| Crystal | Functional | Remark | Result |
|---|---|---|---|
| HfAl3 on an AlGaN2(0001) substrate | r2SCAN | - | interfacial energy γ 0.61 J/m2 |
| hexagonal BN(0001)/α-SnWO4(110) junction | r2SCAN+rVV10 with HSE06 band edges | - | valence-band offset (BN minus SnWO4) -0.38 eV; conduction-band offset (BN minus SnWO4) 3.36 eV |
| K(110) in contact with rock salt-type CaO(001) | r2SCAN+rVV10 with HSE06 band edges | - | φBn 2.23 eV |
| cubic VN(100) contact on cubic GeTe(100) | r2SCAN+rVV10 with HSE06 band edges | this method failed a lab check: a barrier's change between two metals on one substrate | φBn 0.02 eV; φBp 0.26 eV |
| largely disordered PbZr gate on HfO2, with 2 O/nm² at the interface | r2SCAN | a learned potential made the glass | work function Φ of the detached electrode 4.028 eV; ideal work of separation with unrelaxed surfaces 2.634 J/m2 |
| I-42m Zr3GeO8(001) on Fm-3m SrSe(100) | r2SCAN+rVV10 with HSE06 band edges | - | valence-band offset (Zr3GeO8 minus SrSe) -3.01 eV; conduction-band offset (Zr3GeO8 minus SrSe) -0.24 eV |
| Sr on a CdS(0001) substrate | r2SCAN with HSE06 band edges | this method failed a lab check: a barrier's change between two contacts on one III–V crystal; this method failed a lab check: a barrier's change between two nitrides or other such compounds on Si or Ge | φBn 1.75 eV; φBp 0.41 eV |
| junction between SiSn (Sn fraction 0.125) and Si, pseudomorphic on Si0.5Ge0.5(001) | HSE06 + spin-orbit coupling | - | conduction-band offset (Si minus Si0.875Sn0.125) -0.280 eV; valence-band offset (Si0.875Sn0.125 minus Si) 0.229 eV; computed bandgap of Si0.875Sn0.125 0.844 eV; computed bandgap of Si 0.793 eV |